Computed values

[DFT (PBEsol)] W3TaN4 (Amm2, #38): B_0 = 393 GPa
[DFT (r2SCAN)] Zn4Cd2MgO7 (Cm, #8), biaxially strained by -1% in the (001) plane: volume per atom = 10.6 Å³/atom
[DFT (r2SCAN)] Ru3Sc2Hf (P4/mmm, #123): calculated electronic band gap = 0.00 eV
[HISS] Ru3Ta2Hf (P4/mmm, #123): near-Fermi-level density of states (DOS, window half-width ≈ 0.2 eV) = 0.698 states/eV per atom
[HISS] InCoSb (F-43m, #216): B_0 = 116 GPa
[DFT (r2SCAN)] Sn4Si3C (P3m1, #156), biaxially strained by +2.25% in the (0001) plane: a = 4.170 Å, cell parameter along the c axis = 13.44 Å, crystal density = 4.686 g/cm³, mean nearest-neighbour distance = 2.418 Å, distance from carbon to the closest atom in its first coordination shell = 2.220 Å, d_max from C to its first coordination shell = 2.480 Å
[DFT (PBEsol)] nine-layer rhombohedral RuBaO3, -3.6% [11-20] uniaxial strain, lateral dimensions fixed (remark: doubtful: the average over energy may be far from the value at the Fermi level itself, and can even change the other way): near-Fermi-level density of states (DOS, window half-width ≈ 0.4 eV) = 0.573 states/eV per atom
[MACE-MPA-0 (machine-learned potential)] AuLaO3 (R-3c, #167): lowest optical-branch frequency at the BZ center (negative for an imaginary mode) = -175.4 cm⁻¹